First-principles data

[DFT (PBEsol)] CuBiSeTe, neutral antisite Se on the Te sublattice in a sheet, 32-atom cell, from the pure elements: formation energy = -0.27 eV
[r2SCAN meta-GGA] Zr6RhSb2 (space group P31m), neutral antisite Rh on the Sb sublattice, 27-atom cell, from the pure elements: formation energy = 1.75 eV
[TASK] Rh3Pd (space group I4/mmm), (100) face, 7.6 Å film: density of states within about 0.2 eV of the Fermi level = 1.717 states/eV per atom
[BEEF-vdW] Sn4Si3Ge5 (space group Cm): density of states within about 0.4 eV of the Fermi level = 0.099 states/eV per atom